CuAl (P2/m) / N12 / density of states N(E) averaged over approximately EF ± 0.2 eV: 0.327 states/eV per atom